First-principles data

Compound	Case	Functional	Remark	Result
clean (0001) facet of Co	reaction Hf(OiPr)4 → Hf(OiPr)3* + OiPr* (Hf(OiPr)4 = tetraisopropoxohafnium), 1.47 nm² supercell, gas pressure 10 Pa	transition-state theory on r2SCAN+rVV10	this method missed its lab check on sticking probabilities; the product can fall back, so it assumes a further step that takes 1 s	common logarithm of the net per-site reaction rate in s⁻¹ at 150 °C, competition from other reactions ignored 3.4; common logarithm of the net per-site reaction rate in s⁻¹ at 250 °C, competition from other reactions ignored 3.0; common logarithm of the net per-site reaction rate in s⁻¹ at 350 °C, competition from other reactions ignored 2.8; common logarithm of the net per-site reaction rate in s⁻¹ at 450 °C, competition from other reactions ignored 2.5
amorphous Si3N4, surface groups: 4.3 NH2/nm² + 4.3 NH/nm²	reaction N-H* + Si(NCO)4 → N-Si(NCO)3* + HNCO, 1.16 nm² supercell, gas pressure 10 Pa	transition-state theory on r2SCAN+rVV10	this method missed its lab check on sticking probabilities; its edge-sharing tetrahedra may be unusually reactive; one patch of a glass that a learned potential made; the slab has a lower form	common logarithm of the net per-site reaction rate in s⁻¹ at 150 °C, competition from other reactions ignored 1.5; common logarithm of the net per-site reaction rate in s⁻¹ at 250 °C, competition from other reactions ignored 0.4; common logarithm of the net per-site reaction rate in s⁻¹ at 350 °C, competition from other reactions ignored -0.3; common logarithm of the net per-site reaction rate in s⁻¹ at 450 °C, competition from other reactions ignored -0.9
a-Al2O3 (7.2 OH/nm²)	reaction [C2H5S2]* + MoCl5 → Cl* + [C2H5S2]MoCl4 at a full inhibitor layer of 1,2-ethanedithiol (bound by ethanedithiol + OH* → C2H5S2* + H2O; 2.7 per nm²), 1.11 nm² supercell, gas pressure 10 Pa	transition-state theory on rev-vdW-DF2//r2SCAN+rVV10	not checked against measurements; an unconfirmed saddle; one patch of a glass that a learned potential made; the separated products may be too high; the slab has a lower form; with estimated vibrations	common logarithm of the net per-site reaction rate in s⁻¹ at 250 °C, competition from other reactions ignored 4.1; common logarithm of the net per-site reaction rate in s⁻¹ at 400 °C, competition from other reactions ignored 4.1; common logarithm of the net per-site reaction rate in s⁻¹ at 550 °C, competition from other reactions ignored 3.8
(2×1)-reconstructed Si(100) with each dimer capped by one NH2 and one H (NH2 groups all on the same side of the row)	reaction Si-H* + MoOCl4 → Si-Cl* + MoHOCl3, 1.18 nm² supercell, gas pressure 10 Pa	transition-state theory on rev-vdW-DF2//r2SCAN+rVV10	this method missed its lab check on sticking probabilities; an electron probably moves on adsorption; with estimated vibrations	common logarithm of the net per-site reaction rate in s⁻¹ at 150 °C, competition from other reactions ignored 3.4; common logarithm of the net per-site reaction rate in s⁻¹ at 250 °C, competition from other reactions ignored 3.8; common logarithm of the net per-site reaction rate in s⁻¹ at 350 °C, competition from other reactions ignored 3.3; common logarithm of the net per-site reaction rate in s⁻¹ at 450 °C, competition from other reactions ignored 2.9
0.50 ML O/W(110) in the (2×1) phase (3-fold hollow sites)	reaction [C4H9S]* + MoCl5 → Cl* + [C4H9S]MoCl4* at a full inhibitor layer of butanethiol (bound by BuSH → C4H9S* + ½ H2; 5.3 per nm²), less one molecule per cell,, 1.70 nm² supercell, gas pressure 10 Pa	transition-state theory on optB88-vdW//r2SCAN+rVV10	not checked against measurements; each molecule is taken to wait as the bound ion; from a constrained structure, not a true saddle; the adsorbed precursor is ionized, so this holds only at about one per cell; the product can fall back, so it assumes a further step that takes 1 s; the reference layer relaxed to a lower form; the top may be a constrained point on the way into the layer; with estimated vibrations	common logarithm of the net per-site reaction rate in s⁻¹ at 250 °C, competition from other reactions ignored -4.4; common logarithm of the net per-site reaction rate in s⁻¹ at 400 °C, competition from other reactions ignored -4.8; common logarithm of the net per-site reaction rate in s⁻¹ at 550 °C, competition from other reactions ignored -6.4
hydroxylated (-111) surface of monoclinic ZrO2, with 4.5 bridging OH groups per nm²	reaction Ru(acac)2(CO)2 → Ru(acac)2(CO)* + CO (Ru(acac)2(CO)2 = bis(acetylacetonato)dicarbonylruthenium), 1.33 nm² supercell, gas pressure 10 Pa	transition-state theory on optB88-vdW//r2SCAN+rVV10	r2SCAN+rVV10 missed its lab check on sticking probabilities; crowded by its periodic images; includes a rearrangement of the surface; the adsorbed molecule has a nearly broken bond; with estimated vibrations	common logarithm of the net per-site reaction rate in s⁻¹ at 150 °C, competition from other reactions ignored -17.5; common logarithm of the net per-site reaction rate in s⁻¹ at 250 °C, competition from other reactions ignored -11.5; common logarithm of the net per-site reaction rate in s⁻¹ at 350 °C, competition from other reactions ignored -8.5; common logarithm of the net per-site reaction rate in s⁻¹ at 450 °C, competition from other reactions ignored -7.8
TiC(100) (clean surface)	reaction Ru(tmm)(CO)3 → C7H5O3Ru* + H* (by C-H scission; Ru(tmm)(CO)3 = tricarbonyl(trimethylenemethane)ruthenium), 1.21 nm² supercell, gas pressure 10 Pa	transition-state theory on optB88-vdW//r2SCAN+rVV10	r2SCAN+rVV10 missed its lab check on sticking probabilities; a lower, reacted state exists; the product can fall back, so it assumes a further step that takes 1 s; with estimated vibrations	common logarithm of the net per-site reaction rate in s⁻¹ at 150 °C, competition from other reactions ignored -17.2; common logarithm of the net per-site reaction rate in s⁻¹ at 250 °C, competition from other reactions ignored -16.6; common logarithm of the net per-site reaction rate in s⁻¹ at 350 °C, competition from other reactions ignored -16.6; common logarithm of the net per-site reaction rate in s⁻¹ at 450 °C, competition from other reactions ignored -16.6
hydroxyl-covered hexagonal La2O3(0001) (OH coverage 10.0 nm⁻²)	reaction Ru(tmm)(CO)3 → Ru(tmm)(CO)2* + CO (Ru(tmm)(CO)3 = tricarbonyl(trimethylenemethane)ruthenium) at a full inhibitor layer of butanethiol (bound by BuSH + OH* → C4H9S* + H2O; 5.8 per nm²), less one molecule per cell,, 1.20 nm² supercell, gas pressure 10 Pa	transition-state theory on r2SCAN+rVV10	not checked against measurements; from a constrained structure, not a true saddle; the final products' energy is unknown; the slab has a lower form; the surface has many forms, and lower ones may exist; with estimated vibrations	common logarithm of the net per-site reaction rate in s⁻¹ at 150 °C, competition from other reactions ignored -40.5; common logarithm of the net per-site reaction rate in s⁻¹ at 250 °C, competition from other reactions ignored -33.0; common logarithm of the net per-site reaction rate in s⁻¹ at 350 °C, competition from other reactions ignored -27.9